First-principles data

Calculations on a freestanding 2.84-nm-thick (111)-oriented thin film of intermetallic Al2Sc [Fd-3m] (25 atomic layers, both faces Al-terminated and cut 1.64 Å above the next Sc layer) with PBEsol on rescaled r2SCAN geometries yield an electronic density of states at the Fermi energy, N(E_F) of 0.564 states/(eV atom).
With HSE06 on r2SCAN geometries, we obtain for an In atom (bonded to 6 O; 3.07 Å from the defect) at interstitial H (charge +1; as a hydroxyl; nearest metals In at 2.5 Å, In at 2.7 Å, In at 2.9 Å, In at 3.0 Å and In at 3.1 Å) in amorphous In-Ga oxide (In:Ga = 3:1) (remark: such values missed their lab check, which had only other elements; a learned potential made the glass) a C_Q (e²qQ/h) of ¹¹⁵In of 140 MHz.
With r2SCAN, we obtain for interstitial As in Al7BN8 [Cm] (an ordered alloy) a nearest-neighbour As–N distance, charge state +1 of 1.94 Å.
With B2GP-PLYP-D3(BJ)//ωB97X-D3(BJ), we obtain for the gas-phase dissociative electron attachment e⁻ + Mg(NHMe)(NEtMe) → Mg(NEtMe)⁻ + NHMe (remark: not checked against measurements) a thermodynamic threshold energy at 0 K of 2.13 eV.
With r2SCAN, we obtain for vacancy-mediated migration of Sb in RuSi (ruthenium monosilicide) [Pm-3m] (on Si's site, paired with a vacancy of Si) (remark: not checked against measurements; activation energies built on it missed their lab check) a migration barrier in all three dimensions of 2.83 eV and a highest transition-state energy among the impurity hops, referenced to the ground-state impurity–vacancy complex of 2.83 eV.
Calculations on B diffusing interstitially in Fe (iron) [Im-3m] (ferromagnetic, under 1 bar each of B2H6 and H2, as if the solution stayed dilute and no compound formed) with PBEsol + harmonic transition-state theory on rescaled RPBE geometries and vibrations (remark: the same calculation in RPBE missed its lab check on diffusivities; beyond the dilute limit, so only a formal value) yield a base-10 logarithm of the permeability in atoms per meter per second at 400 °C of 16.3 and a base-10 logarithm of the permeability in atoms per meter per second at 800 °C of 20.7.
With r2SCAN, we obtain for Re at the coincidence interface of Cu(111) with N-terminated WC-type TaN(0001) (one solute atom per 0.66 nm², matched at 4:3 surface cells, rotated by 30°, TaN strained by -0.6% and -0.6%) (remark: not checked against measurements; an idealized interface, with no sites tried inside the TaN) a lowest segregation energy, referenced to a substitutional site in bulk Cu (negative values favour segregation) of -0.93 eV.
With HSE06, we obtain for Pca2₁ ZrO2 with Sr on 6.25% and W on 6.25% of the cation sites (stress-free, one quasi-random Zr28Sr2W2O64 cell) (remark: not checked against measurements) a direction-averaged optical permittivity of 4.65.
With r2SCAN, we obtain for a Zn atom (with a share of the trapped electrons; neighbours O at 1.95 and 2.04 Å; H at 1.68 Å; nearest metal In at 2.57 Å; 1.68 Å from the defect) at an O vacancy holding one H (charge -1; as H on metal; the missing O was bonded to 2 In and 2 Zn; nearest metals Zn at 1.7 Å, Zn at 1.9 Å, In at 2.4 Å, Zn at 2.5 Å and Ga at 3.2 Å) in amorphous In-Ga-Zn-O (In:Ga:Zn = 3:1:1) (remark: such values missed their lab check; a learned potential made the glass; it may ionize in a larger cell; metals trap two of the electrons, and in HSE06 such forms are almost never as stable as charge +1; includes a lasting rearrangement of the glass) a C_Q (e²qQ/h) of ⁶⁷Zn of -13.6 MHz and an electric-field-gradient (EFG) asymmetry η of 0.42.
Calculations on a C atom (in C3H9Si; bonded to 3 H and Si; one of 3 alike) of the adsorbed product of the step N-H* + SiMe3(NMe2) → N-SiMe3* + HNMe2 on (10-10) surface of β-Si3N4 with NH2 and NH coverages of 4.5 and 4.5 nm⁻² (coverage 0.76 per nm²) with r2SCAN ΔSCF on r2SCAN+rVV10 geometries (remark: not checked against measurements; the product may have lower forms) yield an initial-state C 1s binding-energy shift vs. C bound to 3 H and Si in gas-phase (dimethylamino)trimethylsilane (DMATMS) of 0.01 eV.
Calculations on gaseous SnCl4 (name: tin tetrachloride) with binary-encounter-Bethe (BEB) theory on G0W0 levels//ωB97X-D3(BJ) (remark: not checked against measurements) yield an energy of the electron-impact ionisation cross-section maximum of 68 eV.
Calculations on Ga diffusing interstitially in HfN (hafnium nitride) [Fm-3m] with RPBE on r2SCAN geometries (remark: not checked against measurements; a lower path may be missing) yield a migration barrier in all three dimensions of 3.30 eV, a formation energy of the highest transition state for Ga migration, referenced to bulk Ga of 11.44 eV and a migration barrier for purely interstitial diffusion, without occupying a host lattice site of 0.27 eV.
Calculations on Si2H6* → 2 SiH3* on Cl-precovered Mo(321) (7.2 Cl/nm²) (1.11 nm² cell) with optB88-vdW//rev-vdW-DF2 (remark: the same calculation in rev-vdW-DF2 missed its lab check on clean surfaces' barriers; the layer rearranges into a higher form than its reference, and a lower one may exist; only an estimate, as no saddle converged) yield a reverse activation energy relative to the separately adsorbed products of 2.89 eV and a transition-state level on the energy profile, with the gas-phase reactant as zero of -0.35 eV.
With r2SCAN, we obtain for Cu diffusion along the (10-11)[1-210] symmetric tilt grain boundary in hcp Ru (remark: this method missed its lab check) an E_seg relative to the most stable bulk Ru site (negative = bound) of -0.54 eV.
Calculations on Mg on the Si site (MgSi) in Ti5Si3 (pentatitanium trisilicide) [P63/mcm] with optB86b-vdW on r2SCAN geometries (remark: not checked against measurements) yield a Mg impurity formation energy, referenced to bulk Mg and bulk Si of 3.52 eV.
With PBEsol, we obtain for polar orthorhombic (Pca21) Hf0.25Zr0.75O2 with Ca on 3.12% of the cation sites and compensating vacancies on 1.56% of the O sites (stress-free, one quasi-random Zr24Hf7CaO63 cell) (remark: not checked against measurements) a calculated energy gap (counting any defect levels) of 3.50 eV.